Simulation summary

formula, space group, case, experiment, functional, remark, result
MoTiV2S8, No. 25, -, -, PBEsol+SOC, -, "density of states within about 0.4 eV of the Fermi level 0.527 states/eV per atom; largest spin moment on one atom 0.756 μB; largest orbital moment on one atom, in size 0.002 μB"
fluorite-type CoSi2, Fm-3m, +2% biaxial strain in the (111) plane, "unstrained CoSi2 (Fm-3m): resistivity 15 μΩ cm (single crystal, 298 K, high residual resistivity from defects); unstrained CoSi2 (fluorite, Fm-3m): resistivity 15 μΩ cm (298 K, approximate)", GGA-PBEsol, -, resistivity from phonons at 300 K (in the basal plane) 10.54 μΩ cm; resistivity from phonons at 300 K (along c) 10.31 μΩ cm; electron-phonon coupling constant λ 0.415; electrons' mean free path at 300 K 9.559 nm
ZnCdMg2Se4, No. 38, -, -, GGA-PBEsol, -, volume 25.6 Å³/atom
CdIn2SnO6, R3, +3% uniaxial strain along [1-100], -, LDA, -, "energy relative to the unstrained cell 6.061 meV/atom; uniaxial stress, positive in tension 5.148 GPa"
SnBa4SiTe8, No. 6, -, -, r²SCAN, -, formation energy -1.28 eV/atom
RuSnGe, No. 216, -, -, PET-OMat-S (machine-learned potential), -, volume 19.8 Å³/atom
SrCa3Cu, Pm-3m, -, -, BEEF-vdW, -, volume 39.6 Å³/atom
Rb5Li3O4, P-43m, -, -, LDA, doubtful, hole mass (harmonic mean over directions) 4.088 m_e
Al2Co2SiGe, No. 74, -, -, PBEsol+SOC, -, net magnetic moment 0.14 μB/atom
CuAgCaSi2, No. 22, -, -, rev-vdW-DF2, -, density of states within about 0.4 eV of the Fermi level 0.313 states/eV per atom
1T-TaS2, P-3m1, "+2.4% biaxial strain in the (0001) plane, other dimensions held", -, r2SCAN+D3(BJ), -, mean distance to the nearest neighbour 2.480 Å; shortest distance from S to its first shell of neighbours 2.480 Å; longest distance from S to its first shell of neighbours 2.480 Å
CaLa2Ir, R-3m, -, -, r²SCAN, without LO-TO splitting, highest zone-center phonon frequency 134 cm-1
ZnS, P3m1, -1% biaxial strain in the (10-10) plane, -, r²SCAN, -, lowest optical phonon at the zone centre (negative if imaginary) 33.27 cm⁻¹
CoAuIn3, P3m1, at 9 GPa, -, GGA-PBEsol, -, phonon-limited resistivity at 300 K 8.6 μΩ cm
CaCu2GeSe4, No. 121, -, -, GGA-PBEsol, -, elastic constant C13 51.02 GPa; elastic constant C33 50.11 GPa; elastic constant C44 9.17 GPa; Poisson's ratio (Hill average) 0.418; longitudinal speed of sound in a polycrystal 3.724 km/s; transverse speed of sound in a polycrystal 1.397 km/s
Hf2Ti2CN, Pm, -, -, PET-OMat-S (machine-learned potential), without LO-TO splitting, highest zone-center phonon frequency 628 cm-1